First-principles data

We ran DFT-PBEsol on SnAu₂Ba₂ (Immm) (-1.5% biaxial strain in the (100) plane) and found that its N(E) within ~0.2 eV of E_F is 0.345 states/eV per atom, its strain energy is 2.528 meV atom⁻¹ and its average in-plane stress (tensile positive) is -0.957 GPa.
We ran DFT-r2SCAN on La3Sb2Te (P-3m1) (on the lattice of Y3Sb2Te) and found that its N(E) within ~0.2 eV of E_F is 0.310 states/eV per atom, its ħω_p (directional average) is 3.853 eV, its intraband plasma frequency ω_p (E ∥ ab) is 3.856 eV, its ω_p ∥ c is 3.847 eV, its direction-averaged resistivity scaling figure of merit (ρ_0λ) is 24.70 10⁻¹⁶ Ω m² and its bulk resistivity × MFP, basal plane is 24.70 10⁻¹⁶ Ω m².
We ran DFT-r2SCAN on MoRuNiAl (F-43m) (on the lattice of TiRuNiAl) and found that its N(E) within ~0.2 eV of E_F is 0.957 states/eV per atom, its average v_F is 2.291 10⁵ m/s, its spin polarization near E_F is -59.61 % and its largest on-site spin moment is 0.662 Bohr magnetons.
When BaCaMgAu2 (I-4m2) is calculated with DFT-HSE06, the N(E) within ~0.2 eV of E_F is 0.528 states/eV per atom.
We ran SCAN+rVV10 on CuAgSi (F-43m) and found that its N(E) within ~0.2 eV of E_F is 0.354 states/eV per atom and its average v_F is 11.47 10⁵ m/s.
When Al7Sb (P-6m2) is calculated with DFT-HSE06, the N(E) within ~0.2 eV of E_F is 0.375 states/eV per atom.
We ran WC on GaCu₇ (Fm-3m) (on the lattice of Cu7Si) (remark: doubtful: the k-mesh, or the interpolation on it, may be too coarse) and found that its N(E) within ~0.2 eV of E_F is 0.249 states/eV per atom.
When ZnMgSr₂ (P4/mmm) (+2.25% shear strain between [100] and [001]) is calculated with HISS, the N(E) within ~0.2 eV of E_F is 0.683 states/eV per atom, the average v_F is 4.416 10⁵ m/s, the strain energy is 1.193 meV atom⁻¹ and the τ is 0.498 GPa.